Calculated properties

r2SCAN ΔSCF on r2SCAN+rVV10 geometries predicts that a surface Ru atom (bonded to 2 H and 9 Ru, and to C of the adsorbate; level with the adsorbate-free surface's top heavy atom; one of 3 alike) beside intact adsorbed CH2 on Ru(0001), with a full layer of H in fcc hollows (coverage 0.99 per nm²) (remark: a bond of the surface opens) has a BE(Ru 3d5/2) relative to the Fermi edge with single-line experimental calibration of 279.91 eV, a ruthenium 3d5/2 core-electron binding energy shift (ΔCEBE) from the same level in the substrate of -0.08 eV, an initial-state contribution to the substrate-referenced ruthenium 3d5/2 binding-energy shift of -0.02 eV and a relaxation contribution to the Ru 3d5/2 chemical shift with respect to the substrate peak of -0.06 eV. r2SCAN with semicore states predicts that an O atom (bonded to 2 In and 1 Ga at 1.86 to 2.19 Å) in amorphous In-Ga-Zn oxide (In:Ga:Zn = 2:2:1) (defect-free, quenched sample 5) (remark: such values missed their lab check; a learned potential made the glass) has a ¹⁷O QCC (C_Q) of 4.71 MHz. RPBE//rev-vdW-DF2 gives the reaction Hf(N(CH3)2)(NH)* + H* → Hf(NH)* + HN(CH3)2* on Hf/N-terminated HfN(100) (remark: this method puts whole depositions too far uphill; the program warned about an electronic state) a ΔE of reaction with adsorbates at infinite separation of 1.50 eV. HSE06//r2SCAN+rVV10 predicts that the reaction O(surface) + 2 HCl(g) → 2 Cl(surface) + H2O(g) on initially bare amorphous HfO₂ surface after substitution of 2 Cl for each of 0.8 O atoms per nm² (surface unit cell of 1.20 nm²) (remark: not checked against measurements; one patch of a glass that a learned potential made) has an integral reaction energy at this coverage, averaged from zero coverage of -2.55 eV. RPBE//rev-vdW-DF2 predicts that Al(CH₃)₃Br* → Al(CH₃)₃* + Br* on Mo(110) (remark: an adsorbate has partly split; a pose with a barely broken bond is lower; the path may rise further; only an estimate, as no saddle converged; further bonds break past the saddle) has an activation barrier relative to the adsorbed reactant of 0.07 eV. transition-state theory on HSE06-D3(BJ)//r2SCAN+rVV10 gives the reaction SbH3(g) → SbH2* + H* (dissociative adsorption) at the two atoms of one dimer (bare Si and bare Si) on clean Si(001)-2×1 (2.36 nm² cell) (remark: r2SCAN+rVV10 missed its lab check on barriers; a lower path may exist) a log10 of the rate coefficient in s⁻¹ for crossing the barrier out of the adsorbed state at 400 °C of 8.5, a log10 of the rate coefficient in s⁻¹ for crossing the barrier out of the adsorbed state at 600 °C of 9.4, a log10 of the rate coefficient in s⁻¹ for crossing the barrier out of the adsorbed state at 800 °C of 10.0 and a log10 of the rate coefficient in s⁻¹ for crossing the barrier out of the adsorbed state at 1000 °C of 10.4. r2SCAN+rVV10 with PBEsol's Born charges and ε∞ gives the Ruddlesden-Popper phase Sr₃Ti₂O₇ with 1 La-for-Sr and 1 Sc-for-Ti substitutions per 2 formula units (lowest arrangement found, stress-free, space group P1, the ideal Ruddlesden-Popper cell's axes a ≤ b, single domain at 0 K and fixed strain) (remark: this method missed its lab check; seems to include a switch that may be irreversible; the cell is polar, so this may be a frozen ferroelectric's response) a secant permittivity along a between ±1 MV/cm of 101, an a-axis polarisation induced by a field of 1 MV/cm in the less polarisable sense of 6.48 μC/cm2, an a-axis stored energy density U at 1 MV/cm for the stiffer polarity of 3.00 J/cm³, an electric-field-induced polarisation at 1 MV/cm along the softer of the ±a directions of 11.25 μC/cm2 and an energy stored per unit volume at 1 MV/cm along a, in the more easily polarised sense of 3.09 J/cm³. LAK on r2SCAN geometries gives an O atom (bonded to 1 In, 1 Ga and 2 Zn at 1.82 to 2.33 Å) in amorphous In-Ga-Zn-O (In:Ga:Zn = 2:1:2) (defect-free, melt-quenched sample 4) (remark: such values missed their lab check; a learned potential made the glass) a ¹⁷O QCC (C_Q) of 3.28 MHz. r2SCAN predicts that W solute at the CSL-matched Mo(110)‖Ru(0001) interface (one solute atom per 1.05 nm², with Ru strained 3% and 0.9% to fit a 15:16 surface-cell match at 24.7° rotation) (remark: this method missed its lab check; an idealized interface, with no sites tried inside the Ru) has a Δ(2γ_int) per solute atom in the Rice-Wang model, solute on the Ru fracture surface (negative = embrittling) of 1.47 eV and a ΔW_sep (solute on the Ru fracture surface) of 0.22 J/m^2. HSE06 on r2SCAN geometries predicts that a Ga atom (bonded to 4 O; 2.71 Å from the defect) at an O vacancy holding two H (charge 0; as two H on metals; the missing O was bonded to 1 In, 1 Ga and 1 Zn; nearest metals Zn at 2.6 Å, In at 2.6 Å, Ga at 2.7 Å, Zn at 2.9 Å and Zn at 3.2 Å) in amorphous InGaZnO₄ with a low mass density of 5.53 g cm⁻³ (remark: such values missed their lab check; a learned potential made the glass) has a ⁷¹Ga C_Q of 24.6 MHz. transition-state theory with Eckart tunneling on ωB97M-V//ωB97X-D3(BJ) gives the ligand-exchange pathway from SiF₄ + AlH₃ to SiHF₃ + AlH₂F in the gas phase (remark: not checked against measurements; overstated, as the saddle lies below the reactants) a log10 of the high-pressure-limit rate constant (cm³ molecule⁻¹ s⁻¹) at 100 °C of -12.5, a log10 of the high-pressure-limit rate constant (cm³ molecule⁻¹ s⁻¹) at 200 °C of -12.6, a log10 of the high-pressure-limit rate constant (cm³ molecule⁻¹ s⁻¹) at 300 °C of -12.6 and a log10 of the high-pressure-limit rate constant (cm³ molecule⁻¹ s⁻¹) at 400 °C of -12.6. HSE06 predicts that As on Ga's site in zinc-blende GaAs (space group F-43m) (charge +1, spin 1/2, about Td symmetry, nucleus: Ga with 4 As at 2.45 to 2.46 Å, 4.7 Å from the atom with the most spin, mean of 6 alike) (remark: the isotropic part lacks core polarization) has a gallium-69 hyperfine parameter along the principal axis of weakest coupling of 1.72 MHz, a ⁶⁹Ga A-tensor eigenvalue of intermediate magnitude of 1.73 MHz and a gallium-69 hyperfine parameter along the principal axis of strongest coupling of 2.00 MHz.